{"formula": "CH2CH(O)CCH(ads) → CHCCH(CH)O(ads) + H(ads) on the Ir(100) surface", "xc": "RPBE//rev-vdW-DF2", "activation barrier relative to the adsorbed reactant [eV]": 0.50}
{"formula": "reaction AlH3(N(CH3)3)* → AlH3* + N(CH3)3* on Al-terminated Al3Ti(110) precovered with 10.0 Cl per nm²", "case": "1.4 nm² cell", "xc": "rev-vdW-DF2", "remark": "this method missed its lab check on clean surfaces' barriers; the surface itself rearranges; an adsorbed state may be short-lived; it may split as it lands; the layer has a lower arrangement that the search missed; the barrier may be too high, as the path starts above the reactants' lowest state; the saddle has no imaginary mode on a rigid slab; the layer rearranges into a higher form than its reference, and a lower one may exist; may include a further rebuilding of the surface", "activation barrier relative to the adsorbed reactant [eV]": 1.97}
{"formula": "CH3CH(CH3)NCHCH3* → CH3CH(CH3)NCCH3* + H* on η2-CuAl(001) (Al/Cu-terminated, axis convention b < c < a)", "xc": "RPBE//rev-vdW-DF2", "activation barrier relative to the adsorbed reactant [eV]": 0.36, "E_TS − E(gas-phase reactant) [eV]": -0.11}
{"formula": "reaction CH3* → CH2* + H* on Si-terminated MnP-type RhSi(011) (axes b < a < c) precovered with 8.8 CH3 per nm²", "case": "1.58 nm² cell", "xc": "rev-vdW-DF2", "remark": "this method missed its lab check on clean surfaces' barriers; the layer rearranges into a lower form than its reference; the layer has a lower arrangement that the search missed; counts from the reactant's rearranged layer; the search may have missed a lower arrangement of the layer", "activation barrier relative to the adsorbed reactant [eV]": 0.75}
{"formula": "the reaction CH3OH* → CH3O* + H* on Mo(110) precovered with 7.1 CO per nm²", "case": "1.12 nm² cell", "xc": "rev-vdW-DF2", "remark": "this method missed its lab check on clean surfaces' barriers; the barrier may be too high, as the path starts above the reactants' lowest state", "activation barrier relative to the adsorbed reactant [eV]": 0.56, "E_TS − E(separately adsorbed products) [eV]": 1.62, "difference in gas-referenced transition-state energy between the covered and clean surfaces (covered − clean) [eV]": -0.02}
{"formula": "CH3NCH2* → CH3NCH* + H* on the Al-terminated NiAl(100) surface", "xc": "RPBE//rev-vdW-DF2", "activation barrier relative to the adsorbed reactant [eV]": 0.61, "E_TS − E(gas-phase reactant) [eV]": -1.23}
{"formula": "reaction cyclo[C(CH3)(NCH3)N(CH3)SiH]* → SiHN(C(CH3)(NCH3))(CH3)* on Ni/Si-terminated NiSi(010) (axes b < a < c)", "xc": "RPBE//rev-vdW-DF2", "activation barrier relative to the adsorbed reactant [eV]": 0.11}
{"formula": "HCOOH* → HCOO* + H* on Ru(10-15) at a DMBD precoverage of 1.2 nm⁻²", "case": "1.69 nm² cell, dmbd: 2,3-dimethylbutadiene", "xc": "rev-vdW-DF2", "remark": "this method missed its lab check on clean surfaces' barriers; an adsorbed state may be short-lived", "activation barrier relative to the adsorbed reactant [eV]": 0.46}
{"formula": "SiH3CH3* → CH3* + SiH3* on tetragonal MoSi2(112) (Si-terminated) with 1.8 C6H6/nm² preadsorbed", "case": "1.65 nm² cell", "xc": "rev-vdW-DF2", "remark": "this method missed its lab check on clean surfaces' barriers", "activation barrier relative to the adsorbed reactant [eV]": 1.62, "E_TS − E(gas-phase reactant) [eV]": 1.20}
{"formula": "Pt(CH2CHCH)_ads → Pt_ads + CH2CHCH_ads on platinum (111)", "xc": "rev-vdW-DF2", "remark": "this method missed its lab check", "activation barrier relative to the adsorbed reactant [eV]": 0.66}
{"formula": "decomposition of SiH2I2* into SiHI2* and H* over Si/Ti-terminated TiSi2(131) in the C54 phase (lattice constants ordered a < b < c)", "xc": "r2SCAN+rVV10//rev-vdW-DF2", "remark": "the same calculation in rev-vdW-DF2 missed its lab check; an adsorbate has partly split; it probably has a faster way to split", "activation barrier relative to the adsorbed reactant [eV]": 0.36}
{"formula": "reaction Hf(CH3)2(Cp)* → Hf(CH3)2* + (Cp)* on Si-terminated HfSi(210) (axes b < c < a)", "xc": "RPBE//rev-vdW-DF2", "remark": "DFT didn't follow the whole path", "activation barrier relative to the adsorbed reactant [eV]": 1.36}
{"formula": "splitting of surface-bound H2O2 into 2 surface-bound OH fragments on rhodium(111) with a pre-existing oxygen coverage of 11.9 atoms per nm²", "case": "1.01 nm² cell", "xc": "RPBE//rev-vdW-DF2", "activation barrier relative to the adsorbed reactant [eV]": 0.47, "E_TS − E(separately adsorbed products) [eV]": 1.38}
{"formula": "the reaction CHNH* → HCN* + H* on Al/Cu-terminated θ-CuAl2(101)", "xc": "RPBE//rev-vdW-DF2", "activation barrier relative to the adsorbed reactant [eV]": 1.38}
{"formula": "CH2NH2* → CHNH2* + H* on the Al-terminated Ni2Al3(10-11) surface", "xc": "RPBE//rev-vdW-DF2", "activation barrier relative to the adsorbed reactant [eV]": 1.54}
{"formula": "reaction Hf(NH2)CpCl2* → HfCp(NH)Cl2* + H* on Hf/N-terminated HfN(100)", "xc": "RPBE//rev-vdW-DF2", "remark": "the barrier may be too low, as DFT didn't follow the whole path", "activation barrier relative to the adsorbed reactant [eV]": 0.98}